formula, system, functional, remark, "dopant or impurity segregation energy, bulk Cu substitutional site as zero (negative if trapped) [eV]"
Ru at the Σ11 (113)[1-10] symmetric tilt grain boundary in fcc Cu, "substituting on the most open Cu site, one solute atom per 0.85 nm²", r2SCAN meta-GGA, this method missed its lab check, 0.00